Simulation summary

Q: What does r²SCAN+SOC give for free holes in CaZn(AsO4)F (#15)?
A: The Seebeck coefficient at 900 K (doping 1e+18 per cm³) is 832 μV/K, the Seebeck coefficient at 900 K (doping 1e+19 per cm³) is 634 μV/K, the Seebeck coefficient at 900 K (doping 1e+20 per cm³) is 435 μV/K and the Seebeck coefficient at 900 K (doping 1e+21 per cm³) is 236 μV/K.

Q: What does r²SCAN+rVV10 give for Ba2Ca2P2O (#139)?
A: The rms displacement at 298 K (O, c) is 0.108 Å and the rms displacement at 298 K (O, perpendicular to c) is 0.077 Å.

Q: What does DFT (r2SCAN) give for Li4Sr3Ge2N6 (#12) (T/K = 300)?
A: The lattice thermal conductivity (a) is 2.8 W/(m K), the lattice thermal conductivity (b) is 2.1 W/(m K) and the lattice thermal conductivity (c) is 2.6 W/(m K).

Task: estimate the DFT (r2SCAN) result for perovskite potassium zinc trifluoride (#221).
Answer: mean phonon frequency (K) 128 cm-1, mean phonon frequency (Zn) 201 cm-1 and mean phonon frequency (F) 248 cm-1

Task: estimate the DFT (r2SCAN) result for barium tellurate (#14).
Answer: rms displacement at 298 K (Ba, a) 0.090 Å, rms displacement at 298 K (Ba, b) 0.109 Å, rms displacement at 298 K (Ba, c) 0.097 Å, rms displacement at 298 K (Te, a) 0.086 Å, rms displacement at 298 K (Te, b) 0.070 Å and rms displacement at 298 K (Te, c) 0.084 Å

Task: estimate the r²SCAN+rVV10 result for RbNdS2 (R-3m).
Answer: highest phonon frequency 287 cm-1, highest longitudinal phonon frequency at gamma 287 cm-1, mean phonon frequency 153 cm-1, Debye temperature of the mean phonon frequency 293 K, widest phonon gap 21 cm-1 and zero point energy 28.5 meV/atom

Task: estimate the HSE06+SOC result for electrons in Ag2P2O5F2 (C2/c).
Answer: Seebeck coefficient at 900 K (doping 1e+18 per cm³) -546 μV/K, Seebeck coefficient at 900 K (doping 1e+19 per cm³) -350 μV/K and Seebeck coefficient at 900 K (doping 1e+20 per cm³) -165 μV/K

Task: estimate the DFT (r2SCAN) result for MgHgS2 (P-4m2).
Answer: largest shear thickness coupling k2 7.3 %, largest clamped film e31f 0.52 C/m² and largest harvesting figure 2.4 GPa

Q: What does DFT (r2SCAN) give for Zn3InAlO6 (#160)?
A: The strongest Raman line is 643 cm-1, the strongest Raman line percent of area is 63, the strongest Raman line efficiency is 64 ×10⁻⁹ per cm per sr, the total Raman efficiency is 100 ×10⁻⁹ per cm per sr and the mean electronic permittivity is 3.86.

Task: estimate the r²SCAN+rVV10 result for Sr3P2S8 (#167).
Answer: rms displacement along one axis at 298 K (Sr) 0.133 Å, rms displacement along one axis at 298 K (P) 0.123 Å and rms displacement along one axis at 298 K (S) 0.136 Å

Q: What does r²SCAN+U give for Cs2NaMnF6 (#12) (T/K = 300)?
A: The frequency below which heat is carried (50%) is 36 cm-1 and the frequency below which heat is carried (90%) is 102 cm-1.

Q: What does DFT (r2SCAN) give for PdF4 (Fdd2)?
A: The powder d is 21.0 pm/V, the largest d with pump and harmonic polarised alike is 28.1 pm/V and the Miller ratio is 0.750 pm/V.